First-principles data

2L MoSi2N4 (parallel, AbBcBbA BcCaCcB), at 1 GPa vertical pressure, sites listed from the bottom up, capitals for anions | rev-vdW-DF2 with spin-orbit coupling (remark: not checked against measurements) | difference in mean electrostatic potential at the atomic sites (upper layer minus lower) 164.7 mV